Simulation summary

## NaZnSb in P4/nmm
r²SCAN results
calculated band gap: 0.00 eV

## Sr4Al6O12Te in I-43m
r²SCAN results
formation energy: -3.23 eV per atom

## monoclinic BaCuBr3 in #9
r2SCAN+rVV10 results
net magnetic moment: 0.00 μB per atom

## rhombohedral Cs3BiTeO6 in #160
HSE06 results
volume: 21.4 Å³ per atom

## cubic TcRhSi2 in #225
r²SCAN results
net magnetic moment: 0.00 μB per atom

## tetragonal Na2BaBiH in #123
r²SCAN results
formation energy: -0.63 eV per atom

## monoclinic ordered Rb0.75Na0.25Ge in #9
HSE06 results
calculated least direct gap: 1.62 eV

## NaNbO3 in R3c
r²SCAN results
density: 4.55 g/cm³
energy above competing phases: -51 meV/atom
cohesive energy: 5.95 eV/atom
observed: NaNbO3 (orthorhombic, Pbcm): density 4.55 g/cm³